## gas-phase dissociation tBuF → tBu + F, parent molecule: tert-butyl fluoride
r2SCAN-D4//ωB97X-D3(BJ) results
remark: not checked against measurements
bond dissociation energy (BDE) at 0 K: 4.75 eV

## single H trapped at an O vacancy in amorphous In–Ga–O with an In:Ga cation ratio of 3:1, Fermi energy set to the CBM, with respect to ½O$_2$ and ½H$_2$
DFT-HSE06 results
remark: a learned potential made the glass; not checked against measurements; some of its traps are shallow in r2SCAN, and may ionise in a larger cell
standard deviation of the defect formation energy across sites (q = -1): 0.53 eV

## β-Si3N4 (P63/m), Ta on Si's site, charge +1
DFT-PBEsol results
remark: its small supercell probably lowers the symmetry
on-site force constant of Ta along the softest direction: 34.2 eV/Å²
middle eigenvalue of the on-site force-constant matrix of Ta: 43.3 eV/Å²
largest eigenvalue of the on-site force-constant matrix of Ta: 51.4 eV/Å²

## Al2O3 on In-terminated InP(001), O atom (bonded to 1 Al at 1.75 Å and 2 In at 2.05 to 2.09 Å; 0.3 Å into the InP from the interface) in a stack
r2SCAN ΔSCF on HSE06 geometries results
remark: atoms' shifts narrowly missed their lab check; one small model of the interface; includes this model's interface dipole
E$_B$ − ⟨E$_B$⟩ for O 1s (average taken inside the amorphous Al$_2$O$_3$): -0.80 eV

## a-In–Ga–Zn–O with cation ratio In:Ga:Zn = 4:1:1, In atom (bonded to 6 O; 3.95 Å from the defect) at interstitial H (charge -1; as H on metal; nearest metals Zn at 1.7 Å, In at 2.1 Å, Ga at 2.2 Å, In at 3.2 Å and In at 3.7 Å)
DFT-r2SCAN results
remark: not checked against measurements; a learned potential made the glass; usually not the lowest form at this charge; includes a lasting rearrangement of the glass; without the cell's charged background, about 0.2 eV higher per unit of positive charge; with the core hole its sign may differ
initial-state In 1s core-level binding energy shift relative to the In average in the defect-free film: -0.17 eV
initial-state In 1s core-level binding energy shift relative to the same atom in the defect-free structure: 0.02 eV

## the gas-phase dissociative ionization e⁻ + SeHBr → SeBr + H⁺ + 2 e⁻
CCSD(T)//ωB97X-D3(BJ) results
remark: not checked against measurements
0 K thermochemical threshold energy: 16.59 eV

## amorphous phase of InGaZnO$_4$, reaction In-O + H2O → In-OH + H-O of one molecule with one In-O bond, at one 2.09 Å bond picked as typical, with the attacked In bonded to 5 O, and the leaving O to 1 Ga, 1 Zn and 1 In at angles of 102° and 137° to the bond
rev-vdW-DF2 on r2SCAN+rVV10 geometries results
remark: barely checked against measurements; a learned potential made the glass; other bonds change too; probably about 0.2 eV too low, to judge by coupled cluster on molecules; the search is unsure in glasses with a metal; includes the molecule's move from another atom, where it may react more easily; the attacked bond doesn't fully break
activation energy relative to the molecule's lowest-energy state next to the bond: 1.45 eV

## gaseous SiH2I, name: iodosilyl radical
binary-encounter-Bethe (BEB) theory on Hartree-Fock orbitals with an ωB97M-V threshold results
remark: not checked against measurements
total electron-impact ionization cross section at 70 eV: 9.37 Å²
total electron-impact ionization cross section at 100 eV: 8.52 Å²
total electron-impact ionization cross section at 200 eV: 6.13 Å²
total electron-impact ionization cross section at 500 eV: 3.34 Å²
total electron-impact ionization cross section at 1000 eV: 1.96 Å²